DFT results

crystal & case & theory & remark & binding energy to a neighbouring W vacancy (positive if they attract) [eV] \\
\hline
Li on W's site in amorphous W50Si20N30 & mean over sites & RPBE on r2SCAN geometries & not checked against measurements; a learned potential made the glass; only 2 sites gave a value; sites were chosen for an easy hop of the host's atom & 0.15 \\